Relaxed structures from a DFT study of these cases:
- the Cu-C pair (Cu on Ru's site and interstitial C) in RuAl (Pm-3m); CsCl type structure, 108-site supercell
- Cu on Ru's site in RuAl (Pm-3m); CsCl type structure, 108-site supercell
- interstitial C in RuAl (Pm-3m); CsCl type structure, 108-site supercell

They can include metastable forms, forms that only their symmetry keeps from distorting, and reference structures, such as a clean host or a free molecule. Many lattices were held, and may come from another functional. Learned potentials proposed many of the starting structures, and made any amorphous part.

A supercell with Cu in place of Al (53 Al, 1 Cu and 54 Ru atoms), relaxed in r2SCAN:
108
Lattice="8.9484 0 8.9484 0 8.9484 8.9484 -8.9484 0 8.9484" pbc="T T T"
Ru 0 0.001 2.983
Ru 0 2.982 2.983
Al -1.493 1.491 4.476
Al 1.493 1.491 4.475
Ru -5.955 0.011 5.976
Ru -2.993 0.011 5.976
Ru -2.993 2.972 5.976
Ru -0.004 2.985 5.964
Ru 0 5.966 5.967
Cu -4.474 1.491 7.457
Al -1.488 1.491 7.457
Al 1.492 1.491 7.457
Al 4.474 1.491 7.457
Al -1.493 4.472 7.457
Al 1.493 4.473 7.457
Ru -5.955 0.011 8.938
Ru -2.993 0.011 8.938
Ru -5.955 2.972 8.938
Ru -2.993 2.972 8.938
Ru 0 5.966 8.947
Ru -0.004 2.985 8.95
Ru 2.98 2.986 8.951
Ru -2.981 5.961 8.95
Ru 2.981 5.97 8.95
Ru 0.004 8.946 8.95
Al -7.455 1.491 10.438
Al -4.474 1.491 10.443
Al -1.493 1.491 10.438
Al 1.493 1.491 10.439
Al 4.474 1.491 10.439
Al 7.456 1.491 10.439
Al -4.474 4.472 10.438
Al -1.49 4.476 10.441
Al 1.492 4.474 10.44
Al 4.474 4.473 10.439
Al -1.492 7.457 10.44
Al 1.49 7.456 10.441
Ru 0 0.001 11.931
Ru -5.968 2.985 11.927
Ru -2.981 2.985 11.927
Ru 0 2.982 11.931
Ru 2.981 2.985 11.936
Ru 5.968 2.985 11.936
Ru -5.965 5.966 11.931
Ru -2.984 5.966 11.931
Ru 0 5.966 11.931
Ru 2.984 5.966 11.931
Ru 5.965 5.966 11.931
Ru -2.981 8.946 11.936
Ru 2.981 8.946 11.927
Al -4.474 1.491 13.423
Al -1.493 1.491 13.424
Al 1.493 1.491 13.425
Al 4.474 1.491 13.419
Al -7.457 4.474 13.423
Al -4.474 4.473 13.424
Al -1.492 4.474 13.423
Al 1.49 4.476 13.421
Al 4.474 4.472 13.425
Al 7.458 4.476 13.421
Al -4.474 7.459 13.425
Al -1.49 7.456 13.421
Al 1.492 7.457 13.423
Al 4.474 7.458 13.424
Ru -5.968 2.986 14.911
Ru -2.98 2.986 14.911
Ru 0.004 2.985 14.912
Ru 2.993 2.972 14.925
Ru -5.968 5.97 14.912
Ru -2.981 5.97 14.912
Ru 0 5.966 14.915
Ru 2.981 5.961 14.912
Ru 5.968 5.961 14.912
Ru -0.004 8.946 14.912
Ru 2.98 8.946 14.911
Al -1.492 1.491 16.405
Al 1.488 1.491 16.405
Al -4.474 4.473 16.405
Al -1.493 4.473 16.405
Al 1.493 4.472 16.405
Al 4.474 4.478 16.405
Al -7.455 7.459 16.405
Al -4.474 7.453 16.405
Al -1.493 7.459 16.405
Al 1.493 7.458 16.405
Al 4.474 7.458 16.405
Al 7.456 7.458 16.405
Ru -2.98 2.986 17.9
Ru 0.004 2.985 17.899
Ru -2.981 5.97 17.899
Ru 0 5.966 17.896
Ru 2.981 5.961 17.899
Ru -0.004 8.946 17.899
Ru 2.98 8.946 17.9
Ru 5.968 8.946 17.9
Al -1.492 4.474 19.388
Al 1.49 4.476 19.39
Al -4.474 7.459 19.386
Al -1.49 7.456 19.39
Al 1.492 7.457 19.388
Al 4.474 7.458 19.387
Ru 0 5.966 20.88
Ru -2.981 8.946 20.875
Ru 2.981 8.946 20.884
Al -1.492 7.457 22.371
Al 1.49 7.456 22.37
Ru -2.98 8.946 23.86
Ru 0.004 8.946 23.86

A supercell with Cu in place of Ru (54 Al, 1 Cu and 53 Ru atoms), relaxed in r2SCAN:
108
Lattice="8.9484 0 8.9484 0 8.9484 8.9484 -8.9484 0 8.9484" pbc="T T T"
Ru -2.984 0 2.984
Ru 0.004 0 2.987
Ru 0.004 2.979 2.986
Al -1.5 1.489 4.477
Al 1.496 1.487 4.479
Cu -5.966 0 5.966
Ru -3.037 0 5.966
Ru -0.01 0 5.966
Ru 2.983 0 5.966
Ru -2.984 2.982 5.966
Ru 0.004 2.979 5.966
Al -1.491 4.474 7.45
Al -4.441 1.525 7.49
Al -1.5 1.489 7.455
Al 1.496 1.487 7.452
Al 4.47 1.487 7.452
Al 1.494 4.483 7.455
Ru -8.947 0 8.947
Ru -5.966 0 8.894
Ru -2.984 0 8.947
Ru 0.004 0 8.944
Ru 5.962 0 8.944
Ru -5.966 2.982 8.947
Ru 0.004 2.979 8.945
Ru 2.983 2.979 8.944
Ru 5.962 2.979 8.945
Ru 2.983 0 8.958
Ru -2.971 2.995 8.96
Ru -0.012 5.954 8.96
Al -7.455 1.489 10.431
Al -4.477 1.489 10.431
Al -1.491 1.484 10.44
Al 1.494 1.489 10.448
Al 4.472 1.489 10.448
Al 7.457 1.484 10.44
Al -4.482 4.474 10.44
Al -1.491 4.474 10.44
Al 1.499 4.474 10.44
Al 4.467 4.474 10.44
Al -1.491 7.464 10.44
Al 1.494 7.459 10.431
Ru -5.966 0 11.921
Ru -2.987 0 11.935
Ru 0.001 0 11.932
Ru -5.966 2.979 11.935
Ru -2.986 2.979 11.935
Ru -0.012 2.995 11.919
Ru 2.983 2.982 11.932
Ru 5.977 2.995 11.919
Ru -5.966 5.967 11.932
Ru -2.971 5.954 11.919
Ru 0.004 5.969 11.935
Ru 2.983 5.97 11.935
Ru 5.962 5.969 11.935
Ru 2.983 0 11.985
Al -4.479 1.487 13.427
Al -1.483 1.489 13.425
Al 1.458 1.525 13.389
Al 4.508 1.525 13.389
Al -7.455 4.483 13.425
Al -4.477 4.483 13.425
Al -1.491 4.474 13.43
Al 1.494 4.466 13.425
Al 4.472 4.466 13.425
Al 7.457 4.474 13.43
Al -4.441 7.424 13.389
Al -1.5 7.459 13.425
Al 1.496 7.462 13.427
Al 4.47 7.462 13.427
Ru -2.973 0 14.914
Ru 0.054 0 14.914
Ru 2.983 2.929 14.914
Ru -5.966 2.993 14.914
Ru -2.987 2.979 14.914
Ru 0.001 2.982 14.914
Ru -8.947 5.967 14.914
Ru -5.966 6.02 14.914
Ru -2.984 5.967 14.914
Ru 0.004 5.97 14.914
Ru 2.983 5.956 14.914
Ru 5.962 5.97 14.914
Al -1.483 1.489 16.403
Al 1.458 1.525 16.439
Al -4.477 4.483 16.403
Al -1.491 4.474 16.398
Al 1.494 4.466 16.403
Al 4.472 4.466 16.403
Al -7.49 7.424 16.439
Al -4.441 7.424 16.439
Al -1.5 7.459 16.403
Al 1.496 7.462 16.401
Al 4.47 7.462 16.401
Al 7.466 7.459 16.403
Ru -0.012 2.995 17.909
Ru -5.966 5.967 17.896
Ru -2.971 5.954 17.909
Ru 0.004 5.969 17.893
Ru 2.983 5.97 17.893
Ru 5.962 5.969 17.893
Al -1.491 4.474 19.388
Al 1.499 4.474 19.388
Al -4.477 7.459 19.38
Al -1.491 7.464 19.388
Al 1.494 7.459 19.397
Al 4.472 7.459 19.397
Ru -0.012 5.954 20.868
Al 1.458 7.424 22.338
Al -1.483 7.459 22.373

A supercell with Cu in place of Ru and interstitial C (54 Al, 1 C, 1 Cu and 53 Ru atoms), relaxed in r2SCAN:
109
Lattice="8.9484 0 8.9484 0 8.9484 8.9484 -8.9484 0 8.9484" pbc="T T T"
Ru -2.994 0 2.994
Ru -0.031 0 2.99
C -4.39 0 4.39
Al -1.487 1.535 4.47
Al 1.487 1.476 4.478
Ru -3.146 0 5.88
Cu -5.983 0 5.983
Ru -0.055 0 5.957
Ru 2.98 0 5.968
Ru -2.953 3.023 6
Ru 0.004 2.976 5.969
Ru 2.977 2.968 5.971
Ru -0.001 5.963 5.972
Al -1.488 1.498 7.465
Al 1.493 1.466 7.456
Al 4.47 1.476 7.461
Al -4.453 1.566 7.49
Al -1.474 4.487 7.467
Al 1.474 4.455 7.475
Ru -8.946 0 8.946
Ru -5.962 0 8.871
Ru -2.992 0 8.897
Ru 0.003 0 8.945
Ru 0.002 2.969 8.946
Ru 2.98 2.976 8.944
Ru 2.976 5.963 8.95
Ru 2.992 0 9.003
Ru 5.958 0 8.98
Ru -2.969 2.991 8.96
Ru -0.008 5.962 8.956
Al -7.456 1.472 10.43
Al -4.476 1.478 10.418
Al -1.486 1.464 10.435
Al 1.484 1.498 10.437
Al 4.478 1.535 10.435
Al 7.471 1.503 10.426
Al -4.48 4.459 10.429
Al -1.472 4.455 10.421
Al 1.481 4.487 10.423
Al 4.468 4.49 10.429
Al -1.478 7.445 10.426
Al 1.493 7.476 10.43
Ru -5.965 0 11.916
Ru -2.978 0 11.926
Ru 0.052 0 11.94
Ru -8.94 2.982 11.927
Ru -5.973 2.962 11.925
Ru -2.977 2.959 11.925
Ru -0.012 2.991 11.918
Ru 2.948 3.023 11.902
Ru 6.01 3.042 11.887
Ru -2.938 5.907 11.887
Ru 0.008 5.967 11.927
Ru 2.976 5.987 11.925
Ru 3.068 0 12.094
Al -4.478 1.478 13.426
Al -1.47 1.478 13.424
Al 1.458 1.566 13.402
Al 4.488 1.926 13.409
Al -4.474 4.402 13.422
Al -7.468 4.46 13.422
Al -1.481 4.459 13.429
Al 1.48 4.488 13.422
Al 4.475 4.547 13.422
Al 7.467 4.49 13.429
Al -4.46 7.022 13.409
Al -1.487 7.414 13.419
Al 1.487 7.472 13.426
Al 4.471 7.471 13.426
Ru -2.967 0 14.914
Ru 0.077 0 14.91
Ru -2.977 2.962 14.921
Ru -0.001 2.985 14.921
Ru -2.953 5.925 14.949
Ru 0.004 5.972 14.917
Ru 2.977 5.98 14.919
Ru 5.972 5.987 14.921
Ru 2.944 3.009 14.952
Ru -6.004 5.939 14.952
Al -1.481 1.472 16.404
Al 1.454 1.529 16.442
Al -4.474 4.46 16.416
Al -1.474 4.461 16.416
Al 1.474 4.494 16.423
Al 4.475 4.488 16.416
Al -7.494 7.42 16.442
Al -4.453 7.382 16.439
Al -1.488 7.45 16.413
Al 1.493 7.483 16.404
Al 4.47 7.472 16.41
Al 7.467 7.476 16.404
Ru -2.979 2.982 17.889
Ru -0.008 2.987 17.905
Ru 2.976 2.985 17.898
Ru -2.969 5.957 17.909
Ru 0.002 5.979 17.894
Ru 2.98 5.972 17.893
Ru 5.969 5.967 17.889
Al -1.472 4.494 19.369
Al 1.481 4.461 19.371
Al 1.484 7.45 19.385
Al 4.478 7.414 19.383
Al -4.476 7.471 19.367
Al -1.486 7.484 19.383
Ru 2.948 5.925 20.85
Ru -2.977 5.989 20.874
Ru -0.012 5.957 20.866
Al 1.458 7.382 22.35
Al -1.47 7.471 22.372

A supercell with Cu in place of Ru and interstitial C (54 Al, 1 C, 1 Cu and 53 Ru atoms), relaxed in r2SCAN:
109
Lattice="8.9484 0 8.9484 0 8.9484 8.9484 -8.9484 0 8.9484" pbc="T T T"
Ru 0.002 2.979 2.979
Al -1.486 1.508 4.476
Al 1.484 1.468 4.481
Ru -2.993 0.053 6.011
Ru 2.945 2.941 6.004
Ru -2.976 2.998 5.975
Ru 0.001 2.98 5.971
Al -4.443 1.545 7.504
Al -1.477 1.513 7.48
Al 1.475 1.467 7.473
Al 4.468 1.468 7.464
Al -1.491 4.495 7.453
Al 1.485 4.476 7.463
Ru -5.972 0.002 8.889
Ru -2.979 -0.001 8.946
Ru 0 2.997 8.948
Ru 2.977 2.98 8.947
Ru 5.969 2.979 8.947
Ru 0.004 8.935 8.944
Ru -2.967 3 8.962
Ru -2.992 5.971 8.979
Ru -0.011 5.958 8.96
Al -7.475 1.469 10.41
Al -4.478 1.471 10.419
Al -1.47 1.465 10.418
Al 1.468 1.513 10.425
Al 4.473 1.508 10.435
Al 7.479 1.502 10.418
Al -4.479 4.441 10.437
Al -1.494 4.482 10.442
Al 1.495 4.495 10.439
Al 4.467 4.484 10.43
Al 1.494 7.441 10.429
Al -1.489 7.466 10.438
Ru 0.002 -0.001 11.928
Ru 2.937 0.053 11.941
Ru 6.001 0.056 11.896
Ru -6.005 2.927 11.897
Ru -2.946 2.923 11.895
Ru -0.013 3 11.916
Ru 2.973 2.998 11.925
Ru 5.988 3.015 11.909
Ru -0.031 5.971 11.94
Ru 2.983 5.969 11.932
Ru 5.964 5.97 11.933
Ru 0.005 8.947 11.93
Ru 2.974 8.931 11.911
Ru -5.901 5.972 12.005
Ru -3.037 5.969 11.986
Al -4.478 1.412 13.426
Al -1.47 1.471 13.426
Al 1.444 1.545 13.392
Al 4.513 1.593 13.383
Al -4.471 4.039 13.42
Al -7.467 4.441 13.422
Al -1.489 4.441 13.427
Al 1.484 4.478 13.425
Al 4.472 4.471 13.425
Al 7.467 4.484 13.429
C -4.475 5.964 13.423
Al -1.493 7.497 13.424
Al 1.488 7.452 13.428
Al 4.468 7.46 13.429
Al -4.461 7.884 13.409
Ru -3.057 5.972 14.85
Ru 0.059 0.002 14.92
Ru 2.977 2.948 14.92
Ru 0.001 2.985 14.919
Ru -8.912 5.965 14.911
Ru -5.92 5.995 14.868
Ru -0.035 5.97 14.909
Ru 2.98 5.955 14.916
Ru 5.965 5.969 14.914
Ru -0.013 8.947 14.919
Ru 2.974 8.931 14.923
Ru 5.986 8.931 14.923
Cu 2.943 0.058 14.954
Ru -2.948 2.927 14.953
Al -1.461 1.469 16.423
Al 1.449 1.54 16.448
Al -4.473 4.441 16.415
Al -1.489 4.474 16.402
Al 1.493 4.486 16.404
Al 4.472 4.478 16.413
Al -7.486 7.426 16.434
Al 1.495 7.442 16.402
Al 7.468 7.441 16.403
Al -4.445 7.455 16.447
Al -1.494 7.459 16.411
Al 4.468 7.452 16.409
Ru -0.009 3.005 17.906
Ru 2.978 2.985 17.895
Ru -5.962 5.965 17.86
Ru -2.977 5.954 17.874
Ru 0.004 5.967 17.892
Ru 2.988 5.97 17.932
Ru 0.004 8.935 17.893
Ru 2.978 8.947 17.91
Ru 5.966 8.947 17.891
Al -1.487 4.496 19.384
Al 1.495 4.474 19.386
Al -1.488 7.444 19.385
Al -4.479 7.452 19.368
Al 1.486 7.459 19.391
Al 4.473 7.497 19.39
Ru 0.023 5.954 20.874
Ru -2.977 8.929 20.874
Al 1.45 7.455 22.342
Al -1.471 7.452 22.376

A supercell with Cu in place of Ru and interstitial C (54 Al, 1 C, 1 Cu and 53 Ru atoms), relaxed in r2SCAN:
109
Lattice="8.9484 0 8.9484 0 8.9484 8.9484 -8.9484 0 8.9484" pbc="T T T"
Ru -2.98 0 2.987
Ru 0.039 0 2.983
Ru 0.001 2.98 2.992
Al -1.499 1.471 4.481
Al 1.491 1.49 4.483
Ru 2.988 0 5.926
Cu -5.965 0 5.988
Ru -3.052 0 6.003
Ru -0.014 0 5.966
Ru -2.981 2.981 5.966
Ru 0.004 2.967 5.968
Al 4.468 1.475 7.44
Al -1.472 4.492 7.43
Al 1.475 4.465 7.436
Al -1.499 1.491 7.45
Al 1.494 1.464 7.45
Al -4.448 1.561 7.485
Ru 5.965 0 8.944
Ru -2.937 3.044 8.922
Ru 0.004 2.978 8.939
Ru 2.974 2.961 8.935
Ru 5.971 2.958 8.936
Ru 2.949 5.917 8.912
Ru -8.908 0 8.951
Ru -5.917 0 8.96
Ru -3.054 0 9.012
Ru -0.038 0 8.951
Ru 2.981 0 8.956
Ru -0.013 5.955 8.954
C -4.469 0 10.442
Al -7.465 1.53 10.434
Al -1.486 1.523 10.441
Al 1.484 1.479 10.447
Al 4.47 1.485 10.449
Al 7.47 1.475 10.44
Al -4.471 1.926 10.444
Al 4.468 4.398 10.439
Al -1.48 4.492 10.438
Al 1.486 4.457 10.439
Al -4.48 4.55 10.439
Al 1.483 7.418 10.434
Al -1.478 7.474 10.44
Ru -5.898 0 11.843
Ru -3.037 0 11.879
Ru -0.033 0 11.926
Ru -0.012 2.995 11.923
Ru 2.975 2.965 11.939
Ru 5.988 2.978 11.927
Ru -2.961 5.971 11.927
Ru 0.001 5.969 11.941
Ru 2.98 0 11.987
Ru -6.005 3.031 11.973
Ru -2.945 3.036 11.976
Ru 2.943 5.918 11.973
Ru 6.003 5.912 11.976
Al -4.476 1.523 13.433
Al -1.478 1.492 13.43
Al 1.451 1.511 13.384
Al 4.51 1.517 13.396
Al 1.474 4.447 13.446
Al 4.471 4.449 13.437
Al -7.475 4.502 13.446
Al -4.478 4.499 13.437
Al -4.438 7.432 13.396
Al 4.472 7.426 13.433
Al -1.499 7.477 13.429
Al 1.491 7.459 13.431
Al -1.469 4.494 13.454
Al 7.479 4.454 13.454
Ru -2.972 0 14.88
Ru 0.065 0 14.914
Ru 2.977 2.925 14.91
Ru -5.97 2.992 14.915
Ru -2.981 2.978 14.917
Ru 0.003 2.968 14.916
Ru -5.971 6.023 14.91
Ru -2.981 5.968 14.914
Ru 0.004 5.982 14.917
Ru 2.978 5.957 14.915
Ru 5.967 5.971 14.917
Al -1.477 1.468 16.401
Al 1.461 1.525 16.438
Al -4.477 4.465 16.391
Al -1.472 4.456 16.379
Al 1.475 4.484 16.384
Al 4.471 4.484 16.391
Al -7.487 7.423 16.438
Al -4.448 7.388 16.433
Al -1.499 7.458 16.399
Al 1.494 7.485 16.399
Al 4.468 7.474 16.389
Al 7.471 7.481 16.401
Ru -0.013 2.994 17.902
Ru 2.949 3.032 17.861
Ru -2.937 5.904 17.871
Ru 0.004 5.971 17.888
Ru 2.974 5.988 17.884
Ru 5.971 5.99 17.884
Al -1.48 4.457 19.387
Al 1.486 4.491 19.387
Al -4.471 7.022 19.392
Al -1.486 7.425 19.389
Al 1.484 7.469 19.395
Al 4.47 7.464 19.398
Ru -0.012 5.953 20.871
Ru 2.975 5.983 20.887
Al 1.451 7.437 22.333
Al -1.478 7.456 22.378
Ru 0.003 5.98 23.865
